DFT results

Ga2TaNbO8 (Cm, monoclinic) was studied in GGA-PBEsol, where its static dielectric constant κ equals 14.9.
TaWZr2C4 (P2/m) was studied in PET-OMat-S (machine-learned potential), where its bulk elastic modulus equals 270 GPa.
Within r²SCAN+D3(BJ), Cd2Ag3 (Immm, orthorhombic) (-1.5% uniaxial strain parallel to [001]) is found to have an average DOS within approximately ±0.2 eV of the Fermi level of 0.263 states/eV per atom.
ScZn2 (P-3m1, trigonal) was studied in GGA-PBEsol, where its calculated E_g equals 0.00 eV.
strontium aluminosilicate (SrAl2Si2O8) (P-3, trigonal) (keeping the BaAl2Si2O8 lattice) was studied in r²SCAN, where its avg. NN distance r_NN equals 1.727 Å and its avg. NN distance at the Sr site (6 neighbors) equals 2.730 Å.
Within GGA-PBEsol, Ti3WRu4 (Pmmm, orthorhombic) (remark: without LO-TO splitting) is found to have an ω_max(Γ) of 277 cm^-1.
Sn2Si7C (R3m, rhombohedral) (under biaxial strain of +1.5% in the (0001) plane) was studied in DFT-LDA, where its calculated E_g equals 0.00 eV.
double perovskite strontium aluminum niobate (ε = +1.6% along [110], all other strain components zero) was studied in r²SCAN, where its strain energy per atom equals 3.171 meV atom⁻¹ and its uniaxial stress (+ tensile, − compressive) equals 5.287 GPa.
AgZrPd2 (P4/mmm, tetragonal) (keeping the MgZrPd2 lattice) was studied in HSE, where its calculated E_g equals 0.00 eV.
Within PBE0, CdZnTe2 (Pmc2_1, orthorhombic) (+4.5% shear deformation between [100] and [001]) is found to have a calculated smallest direct gap of 2.411 eV.
Within rMS-RPBEl, TiTaMnNi (F-43m) is found to have an average DOS within approximately ±0.2 eV of the Fermi level of 1.124 states/eV per atom and a mean carrier speed at the Fermi energy of 2.803 10⁵ m/s.
CuYCl4 (I-4) was studied in r²SCAN, where its static dielectric constant κ equals 5.7.
TaV3Ga4 (Cm) was studied in GGA-PBEsol, where its volume per atom equals 14.3 A^3/atom.
Within HSE06+D3(BJ), Eu2CuZn (R3m, rhombohedral) (remark: without LO-TO splitting) is found to have an ω_max(Γ) of 193 cm^-1.
δ′-NbN (P63/mmc) (-0.75% uniaxial strain along [1-100]) was studied in HISS, where its average DOS within approximately ±0.2 eV of the Fermi level equals 0.111 states/eV per atom, its strain energy per atom equals 1.168 meV atom⁻¹ and its uniaxial stress (+ tensile, − compressive) equals -4.788 GPa.
NaCa2AsO (P4/mmm, tetragonal) was studied in GGA-PBEsol, where its volume per atom equals 19.1 A^3/atom.